Computed values

Task: estimate the LAK result for LaAu$_{2}$ (P6/mmm) (r2SCAN structure) (remark: the lattice has imaginary phonons at 295 K in one or more functionals).
Answer: product ρλ of resistivity and mean free path (constant mean free path, along a) 10.8 ×10⁻¹⁶ Ω m², product ρλ of resistivity and mean free path (constant mean free path, along c) 15.7 ×10⁻¹⁶ Ω m² and product ρλ of resistivity and mean free path (constant mean free path, from the conductivity's mean over directions) 12.0 ×10⁻¹⁶ Ω m²

Q: What does rev-vdW-DF2//r2SCAN+rVV10 give for Br$_{2}$ adsorbed on hydroxylated monoclinic HfO$_{2}$($\bar{1}$11) with 2.3 × 10¹⁴ terminal and 2.3 × 10¹⁴ bridging OH per cm² (coverage 0.76 per nm², intact) (remark: not checked against measurements)?
A: The adsorption energy (negative if bound) is -0.83 eV.

Q: What does r2SCAN+rVV10//rev-vdW-DF2 give for the elementary step IrO(acac)* → IrO* + acac* over the Ir(111) slab (acac: acetylacetonate) (remark: the same calculation in rev-vdW-DF2 missed its lab check; DFT didn't follow the whole path; the saddle is mainly another motion than the bond's breaking)?
A: The activation barrier from the adsorbed reactant is 0.53 eV.

Task: estimate the HSE result for an In vacancy with added 2 H near the interface of amorphous Al2O3 on amorphous In3GaZn2O8 (2.3 Å into the amorphous In3GaZn2O8 from interface 1) (remark: one site in one model; includes a wider rearrangement of the stack; not checked against measurements).
Answer: binding energy (positive if bound) relative to 2 free H atoms (charge +2 before and after) 9.32 eV, binding energy (positive if bound) relative to 2 free H atoms (charge -1 before and after) 8.94 eV, binding energy (positive if bound) relative to 2 free H atoms (Fermi level at the VBM of amorphous In3GaZn2O8) 9.32 eV and binding energy (positive if bound) relative to 2 free H atoms (Fermi level at the CBM of amorphous In3GaZn2O8) 8.41 eV

Q: What does HSE06 on r2SCAN geometries give for a Zn atom (bonded to 5 O; 3.73 Å from the defect) at an O vacancy (charge 0; the missing O was bonded to 1 In and 2 Ga; nearest metals Ga at 1.7 Å, In at 2.0 Å, Ga at 2.1 Å, Ga at 3.0 Å and Zn at 3.3 Å) in a-InGaZnO$_{4}$ (cooling rate 270 K/ps) (remark: such values missed their lab check; a learned potential made the glass)?
A: The quadrupole coupling C_Q of ⁶⁷Zn is 26.8 MHz.

Q: What does HSE06 + one-dimensional multiphonon theory give for a vacancy of O in Si2N2O (Cmc21) (net spin 0 μB at charge +2 and 1 μB at charge +1) (remark: one charge is never the lowest (negative U); the repulsion is overstated; such values missed their lab check badly, and real capture can be far faster)?
A: The direct multiphonon capture cross-section at 300 K (hole capture at charge +1) is 1.2e-21 cm², the direct multiphonon capture cross-section at 150 K (hole capture at charge +1) is 1.3e-23 cm², the direct multiphonon capture cross-section at 450 K (hole capture at charge +1) is 9.8e-21 cm², the direct multiphonon capture coefficient at 300 K (hole capture at charge +1) is 9.3e-15 cm³/s and the activation energy of the capture cross-section near 300 K (hole capture at charge +1) is 0.15 eV.

Task: estimate the CCSD(T)//ωB97X-D3(BJ) result for the ionizing electron–AlCl(OH$_{2}$) collision producing AlCl + H$_{2}$O⁺ + 2e in the gas phase (remark: not checked against measurements).
Answer: thermochemical threshold energy at 0 K 12.82 eV

Q: What does ωB97M-V//ωB97X-D3(BJ) give for gaseous Mo(NtBu)(OH)⁺ (cation of: (tert-butylimido)(hydroxo)molybdenum)?
A: The ground-state spin multiplicity is 3.

Q: What does rev-vdW-DF2//r2SCAN+rVV10 give for the reaction [CH3O3S]* + MoCl5 → Cl* + [CH3O3S]MoCl4* at a full inhibitor layer of methanesulfonic acid (bound by MeSO3H → CH3SO3* + ½ H2; 5.9 per nm²), less one molecule per cell, on bare Mo(110) (1.54 nm² cell) (remark: not checked against measurements; the reference layer relaxed to a lower form)?
A: The reaction energy (from the separated reactants to the adsorbed products) is -1.32 eV.

Q: What does r²SCAN give for an O atom (bonded to 2 In and 2 Zn; 3.14 Å from the defect) at interstitial H (charge +1; as a hydroxyl; nearest metals In at 2.4 Å, In at 2.6 Å, In at 2.8 Å, In at 2.9 Å and In at 3.4 Å) in a-In–Ga–Zn–O with cation ratio In:Ga:Zn = 3:1:2 (remark: not checked against measurements; a learned potential made the glass; without the cell's charged background, about 0.2 eV higher per unit of positive charge; with the core hole its sign may differ)?
A: The initial-state O 1s binding-energy shift (relative to its element's mean in the defect-free film) is -0.06 eV and the initial-state O 1s binding-energy shift (relative to the same atom without the defect) is -0.25 eV.

Q: What does HSE give for a substitutional H on an O site in amorphous indium gallium oxide (In/Ga = 1/2) (mean over 5 sites with 1 In + 2 Ga around the site) (remark: a learned potential made the glass; not checked against measurements; leaves out levels buried in the valence band; some of its traps are shallow in r2SCAN, and may ionise in a larger cell)?
A: The filled Kohn-Sham defect level relative to the conduction band minimum (charge -1) is -1.19 eV.

Task: estimate the r2SCAN on r2SCAN+rVV10 geometries result for a C atom (in C2H5Zn; bonded to 3 H and C) of the adsorbed product of the step ZnEt2 → ZnEt* + Et* on pristine Ru(0001) (coverage 0.99 per nm²) (remark: the product may have lower forms; a charge-transfer final state, so the main line may lie higher).
Answer: Bader charge of C (with the core hole, counting its charge) -1.09 e and adsorbate's gain of Bader electrons with the core hole (which overstates the charge transfer) 0.53

Task: estimate the optB88-vdW//r2SCAN+rVV10 result for MoCl5 adsorbed on a full inhibitor layer of acetylacetone (enol) (bound by Hacac + OH* → C5H7O2* + H2O; 2.8 per nm²), less one molecule per cell, on Cu$_{2}$O(100) surface bearing 5.6 bridging OH groups per nm², representing the native oxide of copper (1.43 nm² cell) (remark: not checked against measurements).
Answer: molecular adsorption energy (negative if bound) -2.17 eV

Task: estimate the LDA result for rutile-structured TiO$_{2}$ ((101) film strained 25% of the way to the lattice of WO2, space group P21/c, the ideal rutile cell's axes, single domain at 0 K and fixed strain) (remark: the same calculation in r2SCAN+rVV10 missed its lab check; its symmetry isn't settled; undoped rutile TiO2 comes out much too soft).
Answer: permittivity between fields of ±1 MV/cm (normal to the film) 282, polarization induced by 1 MV/cm (normal to the film) 24.88 μC/cm² and energy density stored at 1 MV/cm (normal to the film) 10.05 J/cm³

Q: What does transition-state theory on HSE06-D3(BJ)//r2SCAN+rVV10 give for Mo(CO)6 adsorbed on a full inhibitor layer of HCOOH (bound by HCOOH + OH* → CHO2* + H2O; 4.5 per nm²), less one molecule per cell, on amorphous Al$_{2}$O$_{3}$ with 7.2 OH/nm² (1.11 nm² cell, gas at 10 Pa) (remark: not checked against measurements; one patch of a glass that a learned potential made; the slab has a lower form; with estimated vibrations)?
A: The log10 of the equilibrium fractional coverage by the intact molecule, ignoring reactions (250 °C) is -6.2.

Task: estimate the r2SCAN+rVV10 result for the etch step SF6(g) → 3 F (each on 1 Pt) + SF3 (near the surface, with no covalent bond to it), where the SF3 is held as a cation (SF6 breaking its S-F bond) on bare Pt(111) (1.07 nm² cell) (remark: not checked against measurements; a structure isn't fully relaxed; its electronic state is in doubt).
Answer: activation barrier (from the adsorbed state) 1.24 eV, transition-state energy (relative to the separated reactants) 0.92 eV, reverse barrier 1.24 eV and overall barrier (largest rise from any state to a later one) 1.24 eV